Compound; Symmetry; System; Method; Remark; Step dipole moment per repeat unit (positive when it reduces the work function) [D]
cubic Co; #225; close-packed B-type step (triangular microfacet) on the (111) surface, vicinal model: unreconstructed (221), single-height steps, terrace width = 7.1 Å; r2SCAN+rVV10 on rescaled PBEsol geometries; such dipoles came out smaller than the few measured ones; 0.211